crystal & symmetry & case & method & remark & result \\
\hline
InGaZnO$_{4}$ & P2/m, No. 10 & Si replacing Ga, ordered rows of Ga and Zn, defect charge +1, Cs point symmetry & HSE06 at r2SCAN's lattice & - & mean Si–O distance (defect Si to 4 O neighbours) 1.659 Å \\
amorphous SiO$_{2}$ with 4.1 OH/nm² & - & tricarbonyl(cycloheptatriene)molybdenum adsorbed on a full inhibitor layer of bis(dimethylamino)dimethylsilane (bound by SiMe2(NMe2)2 + H* → SiC4H12N* + C2H7N; 2.1 per nm²), less one molecule per cell,, 1.45 nm² periodic slab model & rev-vdW-DF2//r2SCAN+rVV10 & not checked against measurements; one patch of a glass that a learned potential made; the reference layer relaxed to a lower form; the slab has a lower form & molecular adsorption energy (negative if bound) -0.72 eV \\